crystal, symmetry, experiment, theory, remark, E_form [eV atom⁻¹]
Cu₂Ir₃CoBa₂, "Pm, monoclinic", -, r2SCAN+rVV10, doubtful: it includes the strain energy of another functional's geometry, -0.12
Al₂VTi, "I4/mmm, tetragonal", -, r²SCAN, -, -0.37
TiMgF₆, "Fm3̄m, cubic", -, LDA, -, -3.68
AgAuZr₆, "Pm3̄, cubic", -, HSE06, -, -0.16
Al₃B₂NAs₄, "R3m, rhombohedral", -, SOGGA, -, -0.11
Ni₆SiAs, "P4/mmm, tetragonal", -, optB86b-vdW, -, -0.32
NbMg₄PN₆, "Cm, monoclinic", -, RPA@r2SCAN, -, -1.02
ZnCaBaCs₂Se₄, "Cm, monoclinic", -, mBEEF, -, -1.56
Rh₂Re, "Immm, orthorhombic", -, LDA+SOC, -, -0.13
TiHfC, "Pmn2₁, orthorhombic", -, optB86b-vdW, -, -0.67
Mg₄SeTe₃, "Cmmm, orthorhombic", -, r2SCAN+SOC, doubtful: it includes the strain energy of another functional's geometry, -1.07
Ir₂RuW, "P4/mmm, tetragonal", -, HSE06, doubtful: it includes the strain energy of another functional's geometry, -0.35
GaYLi₂Te₄, "I4̄, tetragonal", -, LDA, -, -0.80
ZrAg₂Cs₂S₄, "C222, orthorhombic", -, PBEsol, -, -1.09
delafossite CuAlO2, R-3m, -, RPA@r2SCAN, -, -2.37
Zn₄SeTe₃, "Amm2, orthorhombic", -, MS2, doubtful: it includes the strain energy of another functional's geometry, -0.45
AuRbC₂, "P4₂/mmc, tetragonal", -, HSE06, -, 0.16
Ba₂Ge₃Sn, "Pmm2, orthorhombic", -, N12, -, -0.42
ZrSnS3Se, P3m1, -, optB88-vdW, -, -1.08
Bi₂HfBa, "R3̄m, rhombohedral", -, SCAN, doubtful: it includes the strain energy of another functional's geometry, -0.60
half-Heusler IrZrAs, "F4̄3m, cubic", -, PBEsol, -, -0.92
Al₂CO, "R3̄m, rhombohedral", -, r2SCAN+rVV10, doubtful: it includes the strain energy of another functional's geometry, -1.51
Y₂S₃, "C2/c, monoclinic", Y2S3 (P21/m): formation enthalpy -1180 kJ/mol (298 K), LDA, -, -2.26
TiNbPd2, P4/mmm, -, PBEsol, -, -0.42